Within PBEsol, Pt<sub>4</sub>PdCo<sub>7</sub> (P-1, no. 2) is found to have a mass density of 14.40 g/cm^3, a mean nearest-neighbour (NN) spacing of 2.530 angstrom, a cell length a of 5.183 angstrom, a unit cell dimension b of 5.775 angstrom, a c of 5.854 angstrom and an average distance from the Co site to its 12 nearest neighbors of 2.595 angstrom.
Within r²SCAN, BaCa<sub>2</sub>Zn<sub>2</sub>MgCd (R3m, no. 160) is found to have a mass density of 3.734 g/cm^3, a mean nearest-neighbour (NN) spacing of 3.027 angstrom, a cell length a of 4.817 angstrom, a c of 32.20 angstrom and an average distance from the Mg site to its 3 nearest neighbors of 2.783 angstrom.
ordered Na<sub>0.75</sub>Li<sub>0.25</sub>AlC (P-6m2, no. 187) was studied in HSE06, where its mass density equals 2.170 g/cm^3, its mean nearest-neighbour (NN) spacing equals 2.288 angstrom, its cell length a equals 6.780 angstrom, its c equals 4.457 angstrom and its average distance from the Al site to its 3 nearest neighbors equals 1.957 angstrom.
Within PBEsol, PtAgCu<sub>2</sub> (P2/m, no. 10) is found to have a mass density of 12.93 g/cm^3, a mean nearest-neighbour (NN) spacing of 2.640 angstrom, a cell length a of 4.500 angstrom, a unit cell dimension b of 2.762 angstrom, a c of 4.732 angstrom and a conventional unit-cell parameter β of 110.1 °.
scandium antimonide (P4/mmm, no. 123) was studied in PBEsol, where its mass density equals 6.154 g/cm^3, its mean nearest-neighbour (NN) spacing equals 3.089 angstrom, its cell length a equals 3.428 angstrom, its c equals 3.828 angstrom and its average distance from the Sc site to its 12 nearest neighbors equals 3.202 angstrom.
Within HSE06+D3, carbon diselenide (Pa-3, no. 205) (at 3 GPa) is found to have a mass density of 3.781 g/cm^3, a mean nearest-neighbour (NN) spacing of 1.683 angstrom and a minimum nearest-neighbour distance for C of 1.683 angstrom.
HfZr<sub>3</sub>CN<sub>2</sub> (Imm2, no. 44) was studied in r²SCAN, where its mass density equals 8.322 g/cm^3, its mean nearest-neighbour (NN) spacing equals 2.250 angstrom, its cell length a equals 4.585 angstrom, its unit cell dimension b equals 4.587 angstrom, its c equals 9.340 angstrom and its average Zr-site bond length (first coordination sphere) equals 2.303 angstrom.
CoPd<sub>4</sub>Ni<sub>2</sub>Ag (P4mm, no. 99) was studied in PBEsol, where its mass density equals 11.03 g/cm^3, its mean nearest-neighbour (NN) spacing equals 2.593 angstrom, its cell length a equals 2.699 angstrom, its c equals 14.68 angstrom and its average distance from the Ag site to its 12 nearest neighbors equals 2.795 angstrom.